First-principles data

| Formula | Symmetry | Method | Result |
|---|---|---|---|
| Cu₂AsS₃ | #36 | DFT-r2SCAN | nearest neighbours (As–S) 2.23 Å; nearest neighbours (Cu–S) 2.25 Å |
| Ca2CuTeO6 | P21/c | DFT-r2SCAN | nearest neighbours (Te–O) 1.92 Å; nearest neighbours (Cu–O) 1.93 Å; nearest neighbours (Ca–O) 2.34 Å |
| Y₃Pd₄Si₄ | #71 | DFT-r2SCAN | nearest neighbours (Si–Si) 2.35 Å; nearest neighbours (Pd–Si) 2.38 Å; nearest neighbours (Y–Pd) 3.09 Å; nearest neighbours (Y–Si) 3.11 Å |
| Sr₂IrAl₃ | #194 | DFT-r2SCAN | nearest neighbours (Al–Al) 2.66 Å; nearest neighbours (Ir–Al) 2.68 Å; nearest neighbours (Sr–Al) 3.23 Å |
| RbPu₃F₁₀ | #12 | r2SCAN+U | nearest neighbours (Pu–F) 2.29 Å; nearest neighbours (Rb–F) 2.88 Å |
| HfPt₅Zn₄ | #123 | DFT-r2SCAN | nearest neighbours (Pt–Zn) 2.64 Å; nearest neighbours (Hf–Pt) 2.84 Å |
| ZrTaMn2 | P4/mmm | DFT-r2SCAN | nearest neighbours (Ta–Mn) 2.64 Å; nearest neighbours (Zr–Mn) 2.75 Å |
| Ni₃CoSe₂S₂ | #35 | DFT-r2SCAN | nearest neighbours (Ni–S) 2.17 Å; nearest neighbours (Co–S) 2.18 Å; nearest neighbours (Co–Se) 2.32 Å |